PBEsol on HSE06 geometries gives the La–Sc complex (La_Zr–Sc_Zr) in monoclinic ZrO₂ (charge -1, spin 1/2, about C1 symmetry, nucleus: Zr with 7 O at 2.02 to 2.37 Å, 2.09 Å from the atom with the most spin) (remark: this charge is never the stable one) an e²qQ/h (⁹¹Zr) of -43.5 MHz and a net spin within the atom's Voronoi cell of -0.012 electrons.
HSE06 hybrid DFT gives the Al–N complex (Al_Hf–N_O) in ordered Hf₀.₅Zr₀.₅O₂ (space group Pc) (polar orthorhombic phase, Hf and Zr in alternate (001) planes, charge -1, spin 1/2, on the O site with 2 Hf and 1 Zr at a mean 2.11 Å, about C1 symmetry, nucleus: Zr with 6 O at 2.01 to 2.34 Å and 1 N at 2.25 Å, 2.25 Å from the atom with the most spin) (remark: this charge is never the stable one) an e²qQ/h (⁹¹Zr) of 26.3 MHz, an asymmetry of the EFG tensor of 0.61, a net spin within the atom's Voronoi cell of -0.004 electrons, a spin-up minus spin-down s occupation in the atom's PAW sphere of -0.003 electrons, an integrated d spin density inside the atomic PAW sphere of -0.006 electrons and an atomic f spin population ρf (PAW sphere) of 0.001 electrons.